Computed values

MoAlO2 [R-3m], P = 8 GPa by GGA-PBEsol -> V/N 10.5 Å^3/atom
MoSn3S4Se4 [P3m1] by r²SCAN+rVV10 -> V/N 23.5 Å^3/atom